CsBa2Pd2Si15 (Imma)
functional: DFT (r2SCAN)
crystallographic density D$_{x}$: 4.04 g/cm³
E$_{hull}$ (compound itself excluded from the hull): 78 meV atom⁻¹
cohesive energy E$_{c}$: 4.35 eV/atom
Fermi-level density of states: 0.32 per eV per atom

Pd2TiO6 (C2/m)
functional: DFT (r2SCAN)
crystallographic density D$_{x}$: 5.99 g/cm³
E$_{hull}$ (compound itself excluded from the hull): 23 meV atom⁻¹
cohesive energy E$_{c}$: 4.71 eV/atom

Bi$_{6}$IrO$_{12}$ (R-3)
functional: DFT (r2SCAN)
crystallographic density D$_{x}$: 9.44 g/cm³
E$_{hull}$ (compound itself excluded from the hull): 17 meV atom⁻¹
cohesive energy E$_{c}$: 4.07 eV/atom

(110) CuTe$_{3}$ surface (Im-3m)
functional: r2SCAN+rVV10
remark: perhaps lowered by a distortion
surface formation energy: 0.3 J/m2

Si$_{11}$As$_{6}$H$_{6}$F$_{4}$ (P3)
functional: r2SCAN, of the electrons alone, at long wavelengths
optical birefringence: 0.343
real part of the refractive index: 2.416

InWN$_{2}$ (P-6m2)
functional: DFT (r2SCAN)
minimum plasma energy over polarizations: 4.40 eV
intermediate principal plasma energy normalized to the largest: 0.85
solar absorption efficiency of a flat surface: 52 %
visible light transmittance of a film 10 nm thick: 43 %
plasmonic FOM (−Re ε/Im ε) at 633 nm: 0.00
reflectance at 633 nm: 24 %

Y4C3 (I-43d), carriers: electrons
functional: full matrix elements in PBEsol, on HSE06's bands
mobility of electrons from a full-matrix-element calculation: 120 cm²/(V s)

cubic barium tin oxide
functional: r2SCAN, harmonic
phonon cutoff frequency from r2SCAN: 754 cm-1
lowest r2SCAN vibrational frequency among modes that double the unit cell (negative for an imaginary mode): 77 cm-1
r2SCAN first phonon gap ω$_{top}$/ω$_{bottom}$ (no gap = 1): 1.12
r²SCAN-calculated wavenumber of the octahedral tilting phonon (negative when imaginary): 77 cm-1

CaMg$_{3}$Al$_{2}$Te$_{7}$ (P1)
functional: DFT (r2SCAN)
formation enthalpy: -0.9 eV/atom

V$_{3}$(O$_{2}$)F$_{13}$ (P2$_{1}$/m), element: O
functional: BSE on r2SCAN
Bethe-Salpeter exciton binding energy E$_{b}$ of the first O 1s absorption peak: 2.0 eV
linear dichroism in O K-edge XAS: 12.21 Mb

Tl$_{2}$In$_{10}$SnGe$_{2}$Te$_{19}$ (C2)
functional: r2SCAN+rVV10
cell volume per atom: 35 Å³/atom

Mg$_{3}$VO$_{4}$ (R-3m)
functional: Boltzmann equation in r2SCAN+U
relative contribution of phonon coherences to the lattice thermal conductivity at 300 K (BTE, r2SCAN+U): 1.17 %
average phonon linewidth-to-frequency ratio at 300 K from the Boltzmann transport equation with r2SCAN+U: 0.63 %